formula & symmetry & case & method & volume [Å³/atom] \\
\hline
Ga$_{2}$Al$_{3}$P$_{2}$Sb$_{3}$ & R3m & at 6 GPa & r²SCAN & 23.5 \\